Simulation summary

According to BLYP, Pb₂MgZnS₄ (Pmmm) (lattice fixed to that of Pb₂MgZnSe₄) has a N(E) within ~0.2 eV of EF of 0.141 states/eV per atom.
According to hybrid DFT (HSE06), TbCuC₂ (Amm2) has a N(E) within ~0.2 eV of EF of 0.163 states/eV per atom, a spin polarisation in the vicinity of the Fermi level of 3.25 % and a largest atomic spin magnetic moment of 6.030 Bohr magnetons.
According to DFT-PBEsol, NbGe (Immm) has a N(E) within ~0.2 eV of EF of 0.313 states/eV per atom, an average Fermi velocity of 3.146 10⁵ m/s, a G_Hill of 70.29 GPa, a modulus of elasticity (Hill average) of 183.6 GPa, a Poisson's ratio from the Hill-averaged bulk and shear moduli of 0.306 and a vL (polycrystal) of 5.611 km/s.
According to DFT-PBEsol, FePdNi₄ (C2/m) has a N(E) within ~0.2 eV of EF of 0.921 states/eV per atom, a spin polarisation in the vicinity of the Fermi level of -66.08 % and a largest atomic spin magnetic moment of 2.835 Bohr magnetons.
At the HISS level, A15 Cr₃Rh shows a N(E) within ~0.2 eV of EF of 0.728 states/eV per atom.
According to r2SCAN+rVV10, MoSiO2 (P3m1) (at 2 GPa) has a N(E) within ~0.2 eV of EF of 0.294 states/eV per atom and an average Fermi velocity of 5.988 10⁵ m/s.
At the DFT (r2SCAN) level, Ni₂CuIn₂ (P3m1) shows a N(E) within ~0.2 eV of EF of 0.563 states/eV per atom, a G_Hill of 38.46 GPa, a modulus of elasticity (Hill average) of 104.2 GPa, a single-crystal elastic constant C11 of 181.9 GPa, a single-crystal elastic constant C12 of 108.6 GPa and a single-crystal elastic constant C13 of 65.62 GPa.
At the SCAN level, Ta₅W₃ (P4/mmm) (uniaxial strain ε = -2.4% along [001]) shows a N(E) within ~0.2 eV of EF of 0.850 states/eV per atom.